Calculations on BiPaO4 (I41/amd) with r2SCAN yield an effective mass of holes in the a–b plane of 0.67 m0 and a m_h* (∥ c) of 10 m0. Calculations on Ga₂AuPdSr (P4/nmm) with r2SCAN (remark: metallic, and in good metals electrons carry most of the heat) yield a B/G of 3.45, a longitudinal sound velocity of 3.64 km/s, a transverse wave speed c_T of 1.66 km/s, an average sound velocity of 1.88 km/s, a Debye characteristic temperature of 203 K and a glass limit of κ_lat of 0.51 W/m-K. With r2SCAN, we obtain for Ir₆YSi₄ (P-6m2) a ρλ figure of merit along the worst transport axis of 32.5 ×10⁻¹⁶ Ω m². With r2SCAN, we obtain for Bi₃Ba₄LiO₁₂ (Im-3m) a mean Bader charge on lithium atoms of 0.93 e, a mean Bader charge on barium atoms of 1.61 e, a mean Bader charge on bismuth atoms of 2.58 e and a mean Bader charge on oxygen atoms of -1.26 e. With r2SCAN, we obtain for IrPdCaO₆ (P-31c) an electron effective mass in the ab plane of 26 m0. Calculations on Ga₂SrAs₂ (R-3m) with r2SCAN+rVV10 yield a N_4d(E_F) of Sr in states/(eV·Sr atom) of 0.00, a N_4s(E_F) of Ga in states/(eV·Ga atom) of 0.001, a N_4p(E_F) of Ga in states/(eV·Ga atom) of 0.00, a N_4s(E_F) of As in states/(eV·As atom) of 0.00 and a N_4p(E_F) of As in states/(eV·As atom) of 0.002. Calculations on La₆GeSi₂Br₃ (C2/m) with r2SCAN+rVV10 yield a volume-normalized absorption cross section of a small nanosphere in water (400–700 nm) of 14 μm²/μm³ and a volume-normalized absorption cross section of a small nanosphere in water (700–1350 nm) of 13 μm²/μm³. Calculations on Sc2O2Se (P-3m1) with r2SCAN shifted to the HSE06 gap yield a calculated E_onset − E_g of 0.90 eV, an absorption threshold for vertical transitions at α = 10 μm⁻¹ of 3.12 eV, a direct optical absorption coefficient α at λ = 589 nm of 0.00 per μm and an ideal solar cell efficiency for a 0.5 μm thick absorber with direct absorption only of 3.2 %. Calculations on Ag₄TeS (Imma) with r2SCAN yield a mean Ag Bader volume of 20.7 Å³, a mean Te Bader volume of 29.9 Å³ and a mean S Bader volume of 20.5 Å³. Calculations on CoVHf (Amm2) with r2SCAN yield an elastic constant C44 of 42.7 GPa, an elastic constant C55 of 52.5 GPa and an elastic constant C66 of 73.1 GPa. With r2SCAN, we obtain for Ti₁₁Se₄ (C2/m) an elastic constant C11 of 204 GPa, an elastic constant C12 of 85.4 GPa, an elastic constant C13 of 68.9 GPa, an elastic constant C22 of 198 GPa, an elastic constant C23 of 90.9 GPa and an elastic constant C33 of 213 GPa. Calculations on GaZn₆Au₁₀ (P-31m) with r2SCAN yield a CIE L* of 89, a colour parameter a* of -1, a b* of 4 and a colour coordinate C* (CIELAB) of 4. With r2SCAN, we obtain for Sc2Cu3Si (P63/mmc) a minimum Cu–Si interatomic distance of 2.47 Å and a minimum Sc–Cu interatomic distance of 2.78 Å. With r2SCAN, we obtain for Zn₄Ca₃Sr (P4/mmm) an ε_2^inter(0.5 eV) of 74, an ε_2^inter(0.75 eV) of 21, an ε_2^inter(1 eV) of 10, an ε_2^inter(1.25 eV) of 6.6, an ε_2^inter(1.5 eV) of 5.3 and an ε_2^inter(2 eV) of 12. With r2SCAN, we obtain for RbTlPbF6 (P312) a minimum Tl–F interatomic distance of 2.18 Å, a minimum Pb–F interatomic distance of 2.45 Å and a minimum Rb–F interatomic distance of 2.84 Å. Calculations on In₄RuCa (Cmcm) with r2SCAN yield a N_3d(E_F) of Ca in states/(eV·Ca atom) of 0.50, a N_4d(E_F) of Ru in states/(eV·Ru atom) of 1.19, a N_5s(E_F) of In in states/(eV·In atom) of 0.056 and a N_5p(E_F) of In in states/(eV·In atom) of 0.44. Calculations on NiP₅O₁₄ (P2₁/c) with r2SCAN+U yield a magnetization M of 0.15 μ_B/atom. With r2SCAN, we obtain for Pt₃OsTh₂Si₄ (P-4m2) an ε_2^inter(3 eV) of 16 and an ε_2^inter(5 eV) of 11. With r2SCAN, we obtain for the 193Ir Mössbauer parameters of Al₃IrY₃Ge₂ (P-62m) an Ir isomer shift relative to Ir metal of 0.74 mm/s. With r2SCAN, we obtain for Ba3Bi2InO9 (P-3m1) an ε_2^inter(0.5 eV) of 0.00, an ε_2^inter(0.75 eV) of 0.00, an ε_2^inter(1 eV) of 0.00, an ε_2^inter(1.25 eV) of 0.44, an ε_2^inter(1.5 eV) of 3.1 and an ε_2^inter(2 eV) of 1.1. Calculations on CoZr₂H₅ (P4/ncc) with r2SCAN yield an ε_2^inter(0.5 eV) of 40, an ε_2^inter(0.75 eV) of 30, an ε_2^inter(1 eV) of 23, an ε_2^inter(1.25 eV) of 21, an ε_2^inter(1.5 eV) of 19 and an ε_2^inter(2 eV) of 18. With r2SCAN, we obtain for BaK₂S₁₂O₁₂ (P2/c) a G-modulus of 6.7 GPa, a modulus of elasticity of 17.5 GPa, a Poisson ratio of 0.31, a volumetric mass density of 2.40 g/cc, a bulk modulus B of 14.6 GPa and a universal elastic anisotropy index of 0.87. Calculations on Pt₃Y₈AsTe₄ (R-3m) with r2SCAN+rVV10 yield a free-carrier plasma energy without interband screening of 2.19 eV, a lowest bare plasma energy over all polarisations of 1.90 eV, a lowest-energy plasmon of 14.54 eV, a solar absorptance α_s (opaque) of 60 %, a VLT (10 nm film) of 56 % and a bandwidth of hyperbolic dispersion of 0.00 eV. With r2SCAN shifted to the HSE06 gap, we obtain for ScZnAg₂F₇ (Imm2) an absorption threshold for vertical transitions at α = 1 μm⁻¹ of 5.11 eV, a calculated E_onset − E_g of 1.14 eV, an absorption threshold for vertical transitions at α = 10 μm⁻¹ of 6.55 eV, a direct optical absorption coefficient α at λ = 589 nm of 0.00 per μm and an ideal solar cell efficiency for a 0.5 μm thick absorber with direct absorption only of 0.0 %. Calculations on VZnNaCl₆ (P-31c) with r2SCAN+U shifted to the HSE06 gap yield a refractive index at 589 nm (E ⊥ c) of 1.88 and a n_c(589 nm) of 1.83. Calculations on PdCa₂Sb (P2₁/m) with r2SCAN+rVV10 yield a magnetization M of 0.09 μ_B/atom. Calculations on Bi₂Ir₂NbSc (Pmn2₁) with r2SCAN yield an elastic constant C44 of 59.4 GPa, an elastic constant C55 of 57.9 GPa and an elastic constant C66 of 57.7 GPa. With r2SCAN+rVV10, we obtain for Ba2Pt3AuSb4 (P-4m2) an ε_2^inter(0.5 eV) of 44, an ε_2^inter(0.75 eV) of 30, an ε_2^inter(1 eV) of 25, an ε_2^inter(1.25 eV) of 22, an ε_2^inter(1.5 eV) of 16 and an ε_2^inter(2 eV) of 12. Calculations on AuRbF₄ (I4/mcm) with r2SCAN yield a ΔE_f of -1.96 eV per atom. Calculations on V4WMn (P2/m) with r2SCAN yield a DOS(E_F) (with SOC) of 0.84 per eV per atom and a binding energy per atom relative to free atoms (SOC included) of 4.95 eV per atom. With r2SCAN, we obtain for Au₄Ag₄Sr₃ (Immm) a bandwidth of hyperbolic dispersion of 0.00 eV and an avg. Im ε_inter for λ from 800 to 2500 nm of 29. With r2SCAN shifted to the HSE06 gap, we obtain for MgLiNaO₂ (P3m1) a long-wavelength refractive index of 1.62, an ε_∞ of 2.62, an optical constant n at 589 nm of 1.64, an optical anisotropy Δn in the long-wavelength limit of 0.045, an optical anisotropy Δn (589 nm) of 0.050 and an Abbe coefficient of 40.